Simulation summary

With r2SCAN with HSE06 band edges, we obtain for a Ca-on-Hf antisite in cubic Ca6 Hf1 O8 in #225 (growth conditions giving the lowest defect formation energy) (remark: further charges may be stable) a formation energy with Fermi level at valence band top (charge -1) of 4.71 eV and a formation energy with Fermi level at valence band top (charge -2) of 6.65 eV.
Calculations on a native Si interstitial in chalcopyrite MgSiP$_{2}$ in #122 (growth conditions giving the lowest defect formation energy) with r2SCAN with HSE06 band edges (remark: further charges may be stable) yield a formation energy with Fermi level at valence band top (charge +4) of 0.64 eV and a formation energy with Fermi level at valence band top (charge +3) of 1.18 eV.
With r2SCAN with HSE06 band edges, we obtain for Nb at the Ti position in anatase TiO$_{2}$ (growth conditions giving the lowest defect formation energy) (remark: further charges may be stable) a formation energy with Fermi level at valence band top (charge +1) of -3.44 eV and a formation energy with Fermi level at valence band top (charge 0) of 0.19 eV.
Calculations on Nb at the Ti position in monoclinic La2 O6 Ti1 Zn1 in #14 (growth conditions giving the lowest defect formation energy) with r2SCAN with HSE06 band edges (remark: further charges may be stable) yield a formation energy with Fermi level at valence band top (charge +1) of -2.71 eV, a formation energy with Fermi level at valence band top (charge 0) of 1.33 eV and a formation energy with Fermi level at valence band top (charge -1) of 6.96 eV.
With r2SCAN with HSE06 band edges, we obtain for a Sn-on-Mg antisite in cubic Mg6 O8 Sn1 in #225 (growth conditions giving the lowest defect formation energy) (remark: further charges may be stable; The perfect crystal gains by a distortion that a defect or a carrier set off in another calculation, so it is probably unstable at 0 K, and these numbers are for the undistorted form) a formation energy with Fermi level at valence band top (charge +1) of -0.69 eV.
With r2SCAN with HSE06 band edges, we obtain for Al in an interstitial position in bixbyite Sc$_{2}$O$_{3}$ (growth conditions giving the lowest defect formation energy) a formation energy with Fermi level at valence band top (charge +1) of 0.61 eV.
With r2SCAN with HSE06 band edges, we obtain for S at the F position in orthorhombic Al2 Ca1 F2 O8 Sr5 in #42 (growth conditions giving the lowest defect formation energy) a formation energy with Fermi level at valence band top (charge +2) of 1.54 eV.
With r2SCAN with HSE06 band edges, we obtain for a Ta-on-Ag antisite in rhombohedral Ag2 O11 Ta4 in #167 (in equilibrium with the host's decomposition products) (remark: further charges may be stable) a formation energy with Fermi level at valence band top (charge +3) of -1.38 eV.
Calculations on La on Ba's site in Ba2Nb2O7 in Cmc21 (site 4a at 0 0.2 0.43, in the growth that favours it most) with r2SCAN with HSE06 band edges (remark: further charges may be stable) yield a formation energy with Fermi level at valence band top (charge +1) of -3.65 eV.
With r2SCAN with HSE06 band edges, we obtain for a Ta-on-Al antisite in tetragonal Al1 O4 Ta1 in #109 (growth conditions giving the lowest defect formation energy) a formation energy with Fermi level at valence band top (charge 0) of 0.40 eV.
With r2SCAN with HSE06 band edges, we obtain for Nb at the Zr position in tetragonal Ba1 O3 Zr1 in #140 (growth conditions giving the lowest defect formation energy) (remark: further charges may be stable) a formation energy with Fermi level at valence band top (charge +1) of -3.75 eV, a formation energy with Fermi level at valence band top (charge 0) of 0.09 eV, a formation energy with Fermi level at valence band top (charge -1) of 4.87 eV and a formation energy with Fermi level at valence band top (charge -2) of 9.51 eV.
Calculations on F at the O position in tetragonal Ag2 La2 O2 Se1 Te1 in #99 (growth conditions giving the lowest defect formation energy) with r2SCAN with HSE06 band edges yield a formation energy with Fermi level at valence band top (charge +1) of -0.44 eV.
With r2SCAN with HSE06 band edges, we obtain for O vacancy in pseudowollastonite (CaSiO3) in C2/c (site 8f at 0.15 0.15 0.19, in the growth that favours it most) (remark: further charges may be stable) a formation energy with Fermi level at valence band top (charge +2) of -4.10 eV.
Calculations on a H vacancy defect in tetragonal H6 Li1 N3 Na2 in #84 (8k position, (x, y, z) = (0.24, 0.31, 0.43), host decomposition products as atomic reservoirs) with r2SCAN with HSE06 band edges yield a formation energy with Fermi level at valence band top (charge +3) of -2.63 eV, a formation energy with Fermi level at valence band top (charge +2) of -1.84 eV and a formation energy with Fermi level at valence band top (charge +1) of -0.19 eV.
With r2SCAN with HSE06 band edges, we obtain for Cl at the O position in orthorhombic O9 S2 Tl1 V1 in #19 (4a position (0.21, 0.23, 0.62), optimal growth conditions for forming this defect) (remark: further charges may be stable) a formation energy with Fermi level at valence band top (charge +1) of -0.21 eV.
Calculations on interstitial O in Y3ScO6 in R-3 (in the growth that favours it most) with r2SCAN with HSE06 band edges yield a formation energy with Fermi level at valence band top (charge +2) of 0.97 eV and a formation energy with Fermi level at valence band top (charge +1) of 0.95 eV.
With r2SCAN+rVV10 with HSE06 band edges, we obtain for S at the F position in monoclinic F6 Sn1 Zr1 in #13 (4g site at (0.24, 0.31, 0.42), under growth conditions most favorable to the defect) (remark: further charges may be stable) a formation energy with Fermi level at valence band top (charge +2) of -0.72 eV.
Calculations on Cl at the O position in orthorhombic perovskite CaTiO$_{3}$ (growth environment most conducive to this defect, lattice site 4c (0.48, 0.25, 0.58)) with r2SCAN with HSE06 band edges (remark: further charges may be stable; By its imaginary polar vibration the perfect crystal would distort at 0 K, and these numbers are for the undistorted form) yield a formation energy with Fermi level at valence band top (charge +1) of -1.56 eV.
Calculations on Ta on Ti's site in hexagonal BaTiO3 in P63/mmc (site 2a at 0 0 0, in the growth that favours it most) with r2SCAN with HSE06 band edges (remark: further charges may be stable; The perfect crystal gains by a distortion that a defect or a carrier set off in another calculation, so it is probably unstable at 0 K, and these numbers are for the undistorted form) yield a formation energy with Fermi level at valence band top (charge 0) of 0.19 eV.
Calculations on Cl on O's site in Ba(NO3)Cl in Pnma (site 8d at 0.07 0.55 0.35, in equilibrium with the phases into which the crystal would decompose) with r2SCAN with HSE06 band edges (remark: further charges may be stable) yield a formation energy with Fermi level at valence band top (charge +1) of 1.12 eV.
Calculations on interstitial Ge in rutile GeO2 in P42/mnm (in the growth that favours it most) with r2SCAN with HSE06 band edges (remark: further charges may be stable) yield a formation energy with Fermi level at valence band top (charge +4) of -4.94 eV, a formation energy with Fermi level at valence band top (charge +3) of -2.11 eV and a formation energy with Fermi level at valence band top (charge +2) of -0.11 eV.
Calculations on Mg on Sc's site in Sr2ScGaO5 in Ima2 (in the growth that favours it most) with r2SCAN with HSE06 band edges (remark: further charges may be stable) yield a formation energy with Fermi level at valence band top (charge 0) of 1.04 eV.
Calculations on Fe on Hf's site in Hf2ON2 in P1 (site 1a at 0.53 0.76 0.72, in the growth that favours it most) with r2SCAN with HSE06 band edges (remark: further charges may be stable) yield a formation energy with Fermi level at valence band top (charge -4) of 13.58 eV.
With r2SCAN with HSE06 band edges, we obtain for a native O interstitial in monoclinic Mo1 O7 Te1 Zn2 in #4 (growth conditions giving the lowest defect formation energy) (remark: further charges may be stable) a formation energy with Fermi level at valence band top (charge +2) of -0.32 eV.